Computed values

* MgZn2Te3 in Cmc21, wavelength: 248: HSE06 with independent particles absorption coefficient α at λ = 248 nm from the HSE06 band structure 99.83 per μm, HSE06 high-frequency dielectric constant in the independent-particle approximation 6.22